layered hexagonal (held flat) Al0.67Sc0.33N with Mg on 8.33% of the cation sites and Si on 8.33% of the cation sites, stress-free, one quasi-random Al24Sc16Si4Mg4N48 cell
functional: r²SCAN
remark: the same calculation in HSE06 missed its lab check
calculated E$_{gap}$ (counting any defect levels): 1.92 eV

polar o-Hf$_{0.5}$Zr$_{0.5}$O$_{2}$ with 6.25% of the cations replaced by Ba and 3.12% of the O sites left vacant as compensation, lattice-matched to the polar phase's (001) plane under +2% biaxial strain, own minimum-energy orientation, cation disorder from a single Hf$_{15}$Zr$_{15}$Ba$_{2}$O$_{62}$ SQS
functional: HSE06 on r2SCAN+rVV10 geometries
remark: not checked against measurements
calculated E$_{gap}$ (counting any defect levels): 5.31 eV

polar o-Hf$_{0.5}$Zr$_{0.5}$O$_{2}$ with 6.25% of the cations replaced by Mg and 3.12% of the O sites left vacant as compensation, biaxially strained (0%) (111) film, single Hf$_{15}$Zr$_{15}$Mg$_{2}$O$_{62}$ SQS, coherent polarization reversal through the tetragonal structure
functional: HSE06 on r2SCAN+rVV10 geometries
remark: the tetragonal structure is distorted
calculated E$_{gap}$ (at the transition state): 5.66 eV

rock-salt Zn$_{0.67}$Mg$_{0.33}$O with 4.17% Sc substitution and 2.08% compensating cation vacancies (both per cation site), σ = 0, single SQS configuration, Zn$_{29}$Mg$_{16}$Sc$_{2}$O$_{48}$
functional: LDA
remark: the same calculation in HSE06 missed its lab check
calculated E$_{gap}$ (counting any defect levels): 1.93 eV